Calculated properties

PET-OMAD-S (machine-learned potential) predicts that the neutral point defect Ag_Ta in Ta2AgAl3 (space group P6_3/mmc) (36-atom simulation cell, with respect to the elemental phases) has a formation energy of 1.60 eV.